Computed values

[PBEsol ΔSCF on HSE06 geometries] SiO2/Si(001) stack (structure 2), Si atom (bonded to 2 O at 1.65 to 1.67 Å and 2 Si at 2.33 to 2.45 Å; 4.3 Å from the defect's centre; 0.4 Å into the amorphous SiO2 from the interface) at interstitial H (charge -1; 3.1 Å into the Si from the interface) in a stack (remark: atoms' shifts narrowly missed their lab check; one small model of the interface; the frozen core made Si's shifts 12% too large in test molecules; includes this model's interface dipole): BE(Si 2p) − mean BE(Si 2p inside defect-free Si) = 1.41 eV, Si 2p initial-state shift with respect to the average binding energy in the interior of the silicon without the defect = 0.72 eV, final-state component of the Si 2p CLS (vs. defect-free Si interior average) = 0.69 eV